First-principles data

wurtzite beryllium monoxide, +2% uniaxial strain along [11-20] | DFT-HSE06 | calculated band-gap energy: 9.35 eV; vs experiment: unstrained BeO (P63mc): band gap 10.6 eV
N6Nb5Zr (P-6m2) | DFT (LDA) | calculated band-gap energy: 0.00 eV
BaBi2S6 (P-31m) | DFT-PBEsol | enthalpy of formation: -0.33 eV atom⁻¹
BeCaHSb (P3m1) | DFT-r2SCAN | me*: 0.47 m_0
SiC (carborundum) (Imm2), -1.6% biaxial strain in the (100) plane | PET-OMat-S (machine-learned potential) | lattice thermal conductivity at 300 K, averaged over x, y and z: 244.9 W/(m·K) | mean phonon thermal conductivity κph at 300 K, excluding phonon-isotope scattering: 265.4 W/(m·K); vs experiment: unstrained SiC (4H, P63mc): thermal conductivity 4.9 W/(cm K) (298 K, high purity)
CdN2Si (I-42d), -2.4% biaxial strain in the (001) plane | optB88-vdW | V/N: 11.9 Å3/atom
Nb2MoO8 (P1) | DFT-HSE06 | calculated smallest direct gap: 3.788 eV
SrCuO2 (Cmcm) | SevenNet-0 (machine-learned potential) | enthalpy of formation: -1.65 eV atom⁻¹
Ba3O7Sn2 (Cmmm) | MACE-MPA-0+D3(BJ) (machine-learned potential) (remark: without LO-TO splitting) | top zone-centre optical mode: 665 cm-1
InGaAs2 (R-3m) | DFT-r2SCAN | V/N: 26.0 Å3/atom
Al2Ga3InP6 (C222) | DFT-r2SCAN | me*: 0.37 m_0
As2NbSi2Ti (P4mm) | DFT (LDA) | enthalpy of formation: -0.72 eV atom⁻¹